Calculated properties

Crystal, Case, Functional, Result
MgCp2 adsorbed on a free monolayer of MoS2, molecularly adsorbed at 0.72 per nm², r2SCAN+rVV10, shortest nonbonded distance from adsorbate C to surface S 3.29 Å
"CO/monolayer WS2, freestanding", molecularly adsorbed at 0.72 per nm², r2SCAN+rVV10, shortest nonbonded distance from adsorbate C to surface S 3.53 Å; largest change in C-O bond length on adsorption 0.001 Å